With r2SCAN, we obtain for La<sub>2</sub>Si<sub>3</sub> [Imm2] a volume of 25.2 Å³/atom.
Calculations on beta-InSe [P63/mmc] with r2SCAN yield a shear modulus of 11 GPa and a Young's modulus of 29 GPa.
With r2SCAN, we obtain for the (110) surface of HfAl2 [Fd-3m] a work function of 4.35 eV.
With PBEsol, we obtain for Y<sub>4</sub>Hf<sub>6</sub>Ga<sub>2</sub>N<sub>5</sub> [C2/m] a bulk modulus of 143 GPa.